First-principles data

At the DFT-r2SCAN level, InRhVO6 (Pc) (remark: the magnetic order is undecided) shows a magnetic moment per atom of 0.1 μB/atom. According to DFT-r2SCAN, Ti4O3N2 (Pmmn) has a magnetic moment per atom of 0.0 μB/atom. At the DFT-r2SCAN level, palladium metaarsenate (P-31m) shows a magnetic moment per atom of 0.0 μB/atom. At the DFT-r2SCAN level, Ta6Mo12Ga5AlB24 (Pmmm) shows a magnetic moment per atom of 0.0 μB/atom. At the DFT-r2SCAN level, La3Co4Ni11 (Cmmm) shows a magnetic moment per atom of 0.6 μB/atom. At the r²SCAN+U level, Zn6Fe23O40 (Cm) shows a magnetic moment per atom of 1.1 μB/atom. At the r²SCAN+rVV10 level, TaVSbTe6 (P-1) (remark: the magnetic order is undecided) shows a magnetic moment per atom of 0.0 μB/atom. At the r²SCAN+rVV10 level, Sn3O2 (Cmme) shows a magnetic moment per atom of 0.0 μB/atom. At the DFT-r2SCAN level, zircon gadolinium vanadate shows a magnetic moment per atom of 0.0 μB/atom. According to r²SCAN+rVV10, ZnPdScF7 (P-1) has a magnetic moment per atom of 0.0 μB/atom. According to r²SCAN+rVV10, Hf3O5(O2) (Immm) has a magnetic moment per atom of 0.0 μB/atom. At the DFT-r2SCAN level, Sc2Ni4Cu2Ga5 (Pm-3) shows a magnetic moment per atom of 0.0 μB/atom.